Simulation summary

With r2SCAN, we obtain for ZnGa4Al7 [P-3m1] a mean Bader basin volume (Zn) of 16.8 Å³, a mean Bader basin volume (Ga) of 18.4 Å³ and a mean Bader basin volume (Al) of 14.8 Å³.
With r2SCAN, we obtain for LaCF [C2/m] a mean Bader basin volume (La) of 20.2 Å³, a mean Bader basin volume (C) of 15.2 Å³ and a mean Bader basin volume (F) of 14.3 Å³.
Calculations on CrRu2Ir5 [Fmm2] with r2SCAN yield a mean Bader basin volume (Cr) of 8.9 Å³, a mean Bader basin volume (Ru) of 12.9 Å³ and a mean Bader basin volume (Ir) of 15.2 Å³.
Calculations on ScTaRu2 [Pmma] with r2SCAN yield a mean Bader basin volume (Sc) of 9.8 Å³, a mean Bader basin volume (Ta) of 13.4 Å³ and a mean Bader basin volume (Ru) of 20.4 Å³.
With r2SCAN, we obtain for Sc(BF4)3 [P63/m] a mean Bader basin volume (Sc) of 8.0 Å³, a mean Bader basin volume (B) of 1.0 Å³ and a mean Bader basin volume (F) of 13.5 Å³.
With r2SCAN, we obtain for Y4InAlO [Cmcm] a mean Bader basin volume (Y) of 18.2 Å³, a mean Bader basin volume (In) of 44.5 Å³, a mean Bader basin volume (Al) of 42.0 Å³ and a mean Bader basin volume (O) of 13.4 Å³.
With r2SCAN, we obtain for Li2NiP2 [P4/mbm] a mean Bader basin volume (Li) of 3.5 Å³, a mean Bader basin volume (Ni) of 15.5 Å³ and a mean Bader basin volume (P) of 22.3 Å³.
Calculations on CaLa11 [P6/mmm] with r2SCAN yield a mean Bader basin volume (Ca) of 20.1 Å³ and a mean Bader basin volume (La) of 39.4 Å³.
With r2SCAN, we obtain for FePd6Au [P4/mmm] a mean Bader basin volume (Fe) of 10.6 Å³, a mean Bader basin volume (Pd) of 15.3 Å³ and a mean Bader basin volume (Au) of 17.4 Å³.
Calculations on RaTiF6 [R-3m] with r2SCAN yield a mean Bader basin volume (Ra) of 26.6 Å³, a mean Bader basin volume (Ti) of 6.4 Å³ and a mean Bader basin volume (F) of 14.7 Å³.
With r2SCAN, we obtain for La3TaO7 [P-1] a mean Bader basin volume (La) of 18.7 Å³, a mean Bader basin volume (Ta) of 9.2 Å³ and a mean Bader basin volume (O) of 14.7 Å³.
With r2SCAN, we obtain for Ni6SnSb [P4/mmm] a mean Bader basin volume (Ni) of 11.6 Å³, a mean Bader basin volume (Sn) of 14.9 Å³ and a mean Bader basin volume (Sb) of 16.1 Å³.